First-principles data

PBEsol gives the (10-10) surface of AuCuSn2 (space group P-3m1) (11.0 Å film) an electronic DOS in a window of about ±0.2 eV centered on the Fermi energy of 0.469 states/eV per atom.

SCAN predicts that orthorhombic AlGa$_{3}$P$_{3}$Sb (space group Pmm2) (remark: doubtful) has an effective mass of electrons of 0.18 m_e.